Simulation summary

tin(II) bromide iodide (space group Pnma) / r²SCAN / bulk modulus 10 GPa